Calculated properties

HSE06 gives the point defect Agᵢ in orthorhombic GeSe a d_NN(Ag–Ge) at q = +1 of 2.47 angstrom and a d_NN(Ag–Ge) at q = -1 of 2.48 angstrom.